{"formula": "junction between AlAsSb (31.25% Sb) and In0.5Ga0.5As0.875P0.125 (substrate: InP(110))", "xc": "HSE06 with spin–orbit coupling", "conduction band offset (In0.5Ga0.5As0.875P0.125 relative to AlAs0.6875Sb0.3125) [eV]": -0.787, "valence band offset (AlAs0.6875Sb0.3125 relative to In0.5Ga0.5As0.875P0.125) [eV]": -0.075, "calculated bandgap of AlAs0.6875Sb0.3125 [eV]": 1.586, "calculated bandgap of In0.5Ga0.5As0.875P0.125 [eV]": 0.725}
{"formula": "junction between BaTi0.25Ge0.75O3 and Y0.5Bi0.5Al0.5Sc0.5O3 (substrate: Y0.5Bi0.5Al0.5Sc0.5O3(001))", "xc": "a dielectric-dependent hybrid with spin–orbit coupling", "remark": "this method failed a lab check: barrier for electrons", "conduction band offset (Y0.5Bi0.5Al0.5Sc0.5O3 relative to BaTi0.25Ge0.75O3) [eV]": 1.720}
{"formula": "PbZr0.5Sn0.5O3/SrSnO3 on PbZr0.5Sn0.5O3(001)", "xc": "a dielectric-dependent hybrid with spin–orbit coupling", "remark": "this method failed a lab check: barrier for electrons", "conduction band offset (SrSnO3 relative to PbZr0.5Sn0.5O3) [eV]": -0.776}
{"formula": "Si0.09375Ge0.90625/Si0.6875Ge0.21875Sn0.09375 on Ge(001)", "xc": "HSE06 with spin–orbit coupling", "conduction band offset (Si0.6875Ge0.21875Sn0.09375 relative to Si0.09375Ge0.90625) [eV]": -0.370, "valence band offset (Si0.09375Ge0.90625 relative to Si0.6875Ge0.21875Sn0.09375) [eV]": 0.292, "calculated bandgap of Si0.09375Ge0.90625 [eV]": 0.776, "calculated bandgap of Si0.6875Ge0.21875Sn0.09375 [eV]": 0.699}